{"formula": "ScNbO₄", "sg": "C2/c", "xc": "GGA-PBEsol", "bulk modulus [GPa]": 163}
{"formula": "La2BiS", "sg": "R-3m", "xc": "PET-OMat-S (machine-learned potential)", "bulk modulus [GPa]": 60}
{"formula": "RuIrO₄", "sg": "I4₁md", "xc": "GGA-PBEsol", "bulk modulus [GPa]": 293}
{"formula": "ScWCr₄", "sg": "F-43m", "xc": "GGA-PBEsol", "bulk modulus [GPa]": 231}
{"formula": "Ta₄ZnGaC₂", "sg": "P-6m2", "xc": "SevenNet-l3i5 (machine-learned potential)", "bulk modulus [GPa]": 193}
{"formula": "Ba₂Fe₃CuGa₁₀", "sg": "Cm", "xc": "PET-OMat-S (machine-learned potential)", "bulk modulus [GPa]": 52}
{"formula": "Y3Sc3In2N8", "sg": "P2/m", "xc": "MACE-MPA-0 (machine-learned potential)", "bulk modulus [GPa]": 166}
{"formula": "Sr₅N₂S₂", "sg": "C2/m", "xc": "GGA-PBEsol", "bulk modulus [GPa]": 53}
{"formula": "AgInTe₄", "sg": "P-1", "xc": "GGA-PBEsol", "bulk modulus [GPa]": 48}
{"formula": "NiAu₂Zn₃", "sg": "P4/mmm", "xc": "PET-OMat-S (machine-learned potential)", "bulk modulus [GPa]": 120}
{"formula": "LuScCl4Br2", "sg": "C2", "xc": "PET-MAD-S 1.6+D3(BJ) (machine-learned potential)", "bulk modulus [GPa]": 15}
{"formula": "ZrAg₅", "sg": "C2/m", "xc": "EAM (force field)", "bulk modulus [GPa]": 95}
{"formula": "CaMgAu₂", "sg": "P4/mmm", "xc": "PET-OMAD-S (machine-learned potential)", "bulk modulus [GPa]": 66}
{"formula": "Ti₃RhCo₂Ir₆", "sg": "P2/m", "xc": "GGA-PBEsol", "bulk modulus [GPa]": 298}
{"formula": "Cs₄Au₄I₇Br₅", "sg": "Cmm2", "xc": "PET-MAD-S 1.6 (machine-learned potential)", "bulk modulus [GPa]": 16}
{"formula": "Ge₆As₄SbP", "sg": "Cm", "xc": "PET-OMat-S+D3(BJ) (machine-learned potential)", "bulk modulus [GPa]": 37}
{"formula": "Ba₃Au₃In₆SiGe₂", "sg": "Fmm2", "xc": "PET-OMat-S (machine-learned potential)", "bulk modulus [GPa]": 49}
{"formula": "Mn₃Zn₂Ga₂", "sg": "C2/m", "xc": "GGA-PBEsol", "bulk modulus [GPa]": 112}
{"formula": "Co₄CuAl₅", "sg": "P4/mmm", "xc": "MACE-MPA-0 (machine-learned potential)", "bulk modulus [GPa]": 176}
{"formula": "Sr₂Au₄ZnAl₃", "sg": "P-4m2", "xc": "PET-OMat-S (machine-learned potential)", "bulk modulus [GPa]": 69}
{"formula": "MgAg₂GeO₄", "sg": "I-4", "xc": "SevenNet-0 (machine-learned potential)", "bulk modulus [GPa]": 86}
{"formula": "AuAg₄In", "sg": "Cmmm", "xc": "GGA-PBEsol", "bulk modulus [GPa]": 117}
{"formula": "Nb₃VO₈", "sg": "C2/m", "xc": "SevenNet-0 (machine-learned potential)", "bulk modulus [GPa]": 60}
{"formula": "SrGaP", "sg": "Pnma", "xc": "GGA-PBEsol", "bulk modulus [GPa]": 48}
{"formula": "TaRu₃Si₂", "sg": "P4/mmm", "xc": "GGA-PBEsol", "bulk modulus [GPa]": 276}
{"formula": "Ga₂Te₃Se₂", "sg": "C2/m", "xc": "PET-OMAD-S+D3(BJ) (machine-learned potential)", "bulk modulus [GPa]": 32}
{"formula": "VMnGa", "sg": "I4mm", "xc": "MACE-MPA-0 (machine-learned potential)", "bulk modulus [GPa]": 146}
{"formula": "LaAuO", "sg": "P4/nmm", "xc": "GGA-PBEsol", "bulk modulus [GPa]": 83}
{"formula": "NiCu2Sn4", "sg": "C2/m", "xc": "GGA-PBEsol", "bulk modulus [GPa]": 94}
{"formula": "NaInP", "sg": "P-1", "xc": "HSE06", "bulk modulus [GPa]": 35}
{"formula": "Hf2Ni4ZnGa", "sg": "P-3m1", "xc": "PET-OMat-S (machine-learned potential)", "bulk modulus [GPa]": 158}
{"formula": "Y₄TeSSe₄", "sg": "Cm", "xc": "PET-MAD-S 1.6 (machine-learned potential)", "bulk modulus [GPa]": 41}